{"compound": "CaTi2O4-type Al2MgO4", "system": "point defect Si(Al)", "method": "r2SCAN with HSE06 band edges", "N_unpaired (q = +1)": 0.00, "N_unpaired (q = 0)": 1, "N_unpaired (q = -1)": 0.00}
{"compound": "breyite (CaSiO3)", "space_group": "P-1", "system": "Ca vacancy, site 2i at 0.41 0.77 0.35", "method": "HSE06", "E_ZPL (electron capture, initial charge -1) [eV]": 5.11, "Franck–Condon relaxation energy on electron trapping by the -1 charge state [eV]": 1.49, "average vibrational quantum for electron capture by a centre of charge -1 [meV]": 83, "lower bound on the electron–phonon coupling strength (Huang–Rhys S) for electron capture at defect charge -1": 18.0, "classical CC-diagram barrier to nonradiative electron trapping by a defect of charge -1 [eV]": 2.21, "PL peak position for radiative electron capture by the -1 charge state [eV]": 3.63}
{"compound": "olivine-type Al2MgS4", "system": "point defect Al(Mg), under the most favorable growth conditions for the defect", "method": "r2SCAN with HSE06 band edges", "remark": "further charges may be stable", "formation energy with the Fermi level at midgap [eV]": -0.24}
{"compound": "SnBaS2", "space_group": "P2_1/c, monoclinic", "system": "(100) surface, S termination above Sn and S, from the bulk band edges", "method": "r2SCAN+rVV10", "ionisation energy [eV]": 6.16}
{"compound": "CdAl4Sb4S", "space_group": "R3m", "system": "Li on Cd's site", "method": "HSE06", "(-1/0) CTL above the VBM [eV]": 0.05, "(-1/0) CTL below the CBM [eV]": 1.29}
{"compound": "Sr2As", "space_group": "I4/mmm, tetragonal", "system": "(110) surface, a half-occupied layer of Sr termination above SrAs", "method": "r2SCAN+rVV10", "outward relaxation of surface Sr atoms relative to the slab center [Å]": 0.04}
{"compound": "Cu2La2O5", "space_group": "Pbam, orthorhombic", "system": "(111) surface, O (out of LaCuO) termination above La, Cu, O, O, LaCu (out of LaCuO) and O, from the bulk band edges", "method": "r2SCAN", "electron affinity [eV]": 3.99}
{"compound": "Sn2Se3", "space_group": "Pnma", "system": "(100) surface, ending in Sn (out of SnSe) over Se (out of SnSe), Se, Sn (out of SnSe), Se (out of SnSe) and SnSe, from the bulk band edges", "method": "r2SCAN+rVV10", "electron affinity [eV]": 4.37}